Computed values

clean Ru(0001), reaction HfCl4 → HfCl3* + Cl* at a full inhibitor layer of N,N-dimethylaniline (bound by PhNMe2 → C8H10N* + ½ H2; 1.9 per nm²), 1.57 nm² cell, gas at 10 Pa by transition-state theory on optB88-vdW//r2SCAN+rVV10 (remark: not checked against measurements; from a constrained structure, not a true saddle; the inhibitors move aside, over an unknown barrier; the product can fall back, so it assumes a further step that takes 1 s; the top may be a constrained point on the way into the layer; with estimated vibrations) -> log10 of the net rate per site in s⁻¹, ignoring competing reactions (150 °C) -13.1, log10 of the net rate per site in s⁻¹, ignoring competing reactions (250 °C) -13.2, log10 of the net rate per site in s⁻¹, ignoring competing reactions (350 °C) -13.1
gas-phase dissociative ionization e⁻ + AlMe2(NHtBu) → AlMe2 + NHtBu⁺ (rearranged) + 2 e⁻ by B2GP-PLYP-D3(BJ)//ωB97X-D3(BJ) (remark: not checked against measurements) -> thermochemical threshold energy at 0 K 9.29 eV